{"formula": "Na2ZnSiTe4", "sg": "I-42m, #121", "xc": "Boltzmann equation in r²SCAN+rVV10", "relative coherence contribution to the lattice thermal conductivity at 300 K (BTE, r2SCAN) [%]": 18.66, "maximum-to-minimum directional phonon thermal conductivity ratio at 300 K from vdW-corrected r²SCAN": 2.73, "minimum over directions of the lattice thermal conductivity (LTC) at 300 K using r²SCAN with a dispersion correction [W m⁻¹ K⁻¹]": 0.45, "average frequency-normalised phonon broadening at 300 K from r2SCAN including dispersion interactions [%]": 7.4, "BTE-calculated mean phonon thermal conductivity κph at 300 K using the r²SCAN functional [W m⁻¹ K⁻¹]": 0.70}
{"formula": "DyPaO4", "sg": "P4/mmm, #123", "xc": "Boltzmann equation in r²SCAN", "relative coherence contribution to the lattice thermal conductivity at 300 K (BTE, r2SCAN) [%]": 4.00, "κL anisotropy (max/min) at 300 K from the r²SCAN phonon BTE": 1.23, "lattice thermal conductivity along the least conductive direction at 300 K (BTE, r2SCAN) [W m⁻¹ K⁻¹]": 9.73, "mean phonon Γ/ω (r2SCAN, 300 K) [%]": 2.5, "BTE-calculated mean phonon thermal conductivity κph at 300 K using the r²SCAN functional [W m⁻¹ K⁻¹]": 11.24}
{"formula": "SrTe2", "sg": "I4/mcm, #140", "xc": "Boltzmann equation in r²SCAN+rVV10", "relative coherence contribution to the lattice thermal conductivity at 300 K (BTE, r2SCAN) [%]": 5.00, "κL anisotropy (max/min) at 300 K from the r²SCAN phonon BTE": 1.17, "lattice thermal conductivity along the least conductive direction at 300 K (BTE, r2SCAN) [W m⁻¹ K⁻¹]": 1.79, "average relative linewidth ⟨Γ/ω⟩ at 300 K from the r2SCAN phonon Boltzmann equation [%]": 2.30, "BTE-calculated mean phonon thermal conductivity κph at 300 K using the r²SCAN functional [W m⁻¹ K⁻¹]": 1.99}
{"formula": "Sr4Zr3O10", "sg": "Pbca, #61", "xc": "Boltzmann equation in r²SCAN", "relative coherence contribution to the lattice thermal conductivity at 300 K (BTE, r2SCAN) [%]": 35.33, "mean phonon Γ/ω (r2SCAN, 300 K) [%]": 3.8}